compound & symmetry & functional & result & experiment \\
\hline
Be$_{2}$CuO$_{2}$F & R-3m & r²SCAN+U & density 4.36 g/cm³; energy above competing phases 13 meV/atom & - \\
V$_{3}$C$_{2}$P & P6$_{3}$/mmc & r²SCAN & density 5.58 g/cm³; energy above competing phases 60 meV/atom; cohesive energy 6.10 eV/atom; states at Fermi level 0.67 per eV per atom & - \\
FeMnO$_{3}$ & C2/m & r²SCAN+U & density 4.67 g/cm³ & FeMnO3 (bixbyite, Ia-3): density = 5.032 g/cm³ (X-ray) \\
Tl2In2Ga2Te9 & P-4 & r²SCAN+rVV10 & density 6.53 g/cm³; energy above competing phases 35 meV/atom; cohesive energy 2.93 eV/atom & - \\
Mo$_{2}$NbHf$_{2}$ScC$_{6}$ & R-3m & r²SCAN & density 9.24 g/cm³; cohesive energy 7.34 eV/atom; states at Fermi level 0.335 per eV per atom & - \\
Ac4As3 & I-43d & r²SCAN+rVV10 & density 8.56 g/cm³; energy above competing phases 125 meV/atom; cohesive energy 4.90 eV/atom; states at Fermi level 0.92 per eV per atom & - \\
FeMnO$_{2}$ & P-4m2 & r²SCAN+U & density 4.70 g/cm³; energy above competing phases 52 meV/atom & - \\
Nb$_{2}$TiC$_{3}$ & P-3m1 & r²SCAN & density 6.85 g/cm³; energy above competing phases 22 meV/atom; cohesive energy 7.49 eV/atom; states at Fermi level 0.29 per eV per atom & - \\
1T-titanium ditelluride & - & optB88-vdW & density 6.10 g/cm³; energy above competing phases -31 meV/atom; states at Fermi level 0.51 per eV per atom & density = 6.26 g/cm³ (CdI2 type, X-ray diffraction) \\
Zn$_{2}$HgSb$_{3}$ & P2$_{1}$/c & r²SCAN & density 7.07 g/cm³; energy above competing phases 68 meV/atom; cohesive energy 1.85 eV/atom & - \\
zinc germanium nitride & P-4m2 & r²SCAN & density 6.11 g/cm³; energy above competing phases 50 meV/atom; cohesive energy 4.02 eV/atom & - \\
NbSc$_{4}$P$_{5}$ & I4/mmm & r²SCAN & density 3.92 g/cm³; energy above competing phases 84 meV/atom; cohesive energy 5.44 eV/atom; states at Fermi level 0.30 per eV per atom & - \\
Bi2Po3 & R-3m & r²SCAN+rVV10 & density 9.43 g/cm³; energy above competing phases -35 meV/atom; cohesive energy 2.65 eV/atom; states at Fermi level 0.00 per eV per atom & - \\
ScBr$_{2}$Cl & C2/m & r²SCAN+rVV10 & density 3.52 g/cm³; energy above competing phases 34 meV/atom; cohesive energy 4.23 eV/atom & - \\
Hg$_{2}$S$_{2}$O$_{6}$ & P-1 & rev-vdW-DF2 & density 5.75 g/cm³ & - \\
YGeSbTe$_{4}$ & Pnma & r²SCAN & density 5.42 g/cm³; energy above competing phases 44 meV/atom; cohesive energy 3.43 eV/atom & - \\